DFT results

[PBE] triclinic SiBPO6 (space group P1): net magnetic moment μ = 0.0 μB per atom
[PBE] triclinic Fe2Hf2Ta2O11 (space group P-1): net magnetic moment μ = 0.0 μB per atom